Calculations on ScInS2 (P63/mmc) with DFT-r2SCAN yield a hole mass (harmonic mean over directions) of 0.298 m_e.
Calculations on a (010) slab of Pb5S2SeTe2 (Imm2) (12.4 Å thick layer) with DFT-r2SCAN yield an electron affinity of 3.22 eV.
With DFT-r2SCAN, we obtain for Hf3O (P6322) a lattice constant a of 5.570 Å and a lattice constant c of 5.100 Å.
Calculations on a (100) slab of TlFeS2 (C2/m) (15.1 Å thick layer) with DFT (LDA) (remark: not the ground state; doubtful: it includes the strain energy of another functional's geometry) yield a surface energy of 0.34 J/m².
With r²SCAN+SOC, we obtain for a (10-10) slab of ScZr8 (P6/mmm) (14.9 Å thick layer) a density of states within about 0.2 eV of the Fermi level of 1.116 states/eV per atom.
With DFT-HSE06, we obtain for a neutral H_i center in Y3In3TiS8 (R-3m) (periodic cell with 30 atoms) a theoretical widest gap near the Fermi level of 0.484 eV and a theoretical gap between filled and empty levels of 0.000 eV.
With DFT-HSE06, we obtain for a Cd_Ga center in Mg2Rh5GaB2 (P4/mbm) (site fraction 1/4) a substitution energy of 2.14 eV.
With DFT-HSE06, we obtain for VMo4 (R-3m) a density of states within about 0.2 eV of the Fermi level of 0.411 states/eV per atom.
Calculations on a (010) slab of CoCu2Al4 (Cm) (6.9 Å thick layer) with DFT-r2SCAN yield a surface energy of 1.67 J/m².
With HISS, we obtain for In5NP4 (R3m) a theoretical band gap of 0.21 eV.
Calculations on a (10-10) slab of MnNi3Zn2 (P-3m1) (7.0 Å thick layer) with DFT-r2SCAN yield a surface energy of 2.06 J/m².
Calculations on a (001) slab of MgNi4As2 (P42/mnm) (9.1 Å thick layer) with r²SCAN+rVV10 yield a work function of 4.72 eV.